Computed values

Compound & Space group & Case & Method & Result \\
\hline
Ni2B & I4/mcm & (211) surface, slab: large & r²SCAN & H2O adsorption energy (r2SCAN) -0.69 eV; NH3 adsorption energy (r2SCAN) -1.17 eV; E_ads(H2O) − E_ads(NH3) (r2SCAN) 0.48 eV \\
MgZn3Se4 & #215 & - & r²SCAN & ρ_calc 4.71 g cm⁻³; ΔE vs. competing phases 14 meV/atom; cohesive energy 3.02 eV atom⁻¹ \\
Ba2NbAs3 & #62 & - & r2SCAN+rVV10 & net spin moment 0.0 μB per atom \\
TiCrIn5 & Cmmm & - & r²SCAN & net spin moment 0.0 μB per atom \\
half-Heusler TaPtGa & - & - & HSE & theoretical bandgap energy 1.6 eV \\
LaCuTeSe & #14 & - & r2SCAN+rVV10 & net spin moment 0.0 μB per atom \\
Ba2Ag2ThTe5 & C2/m & - & r2SCAN+rVV10 & ρ_calc 6.65 g cm⁻³; ΔE vs. competing phases -13 meV/atom; cohesive energy 4.27 eV atom⁻¹ \\
CoTi3TaO10 & #12 & - & r²SCAN & modulus of rigidity 71 GPa; Young's modulus (Y) 189 GPa \\
ErMo15C8 & #1 & - & r²SCAN & ρ_calc 9.25 g cm⁻³; ΔE vs. competing phases 42 meV/atom; total DOS at the Fermi energy 0.50 per eV per atom \\
Hg4Cd30Te & #12 & - & r2SCAN+rVV10 & modulus of rigidity 10 GPa; Young's modulus (Y) 29 GPa \\
Ti4Nb4W4Tl3 & #139 & - & r²SCAN & volume per atom 18 A^3/atom \\
Mg2AsN3 & #36 & - & r²SCAN & bulk modulus B 141 GPa \\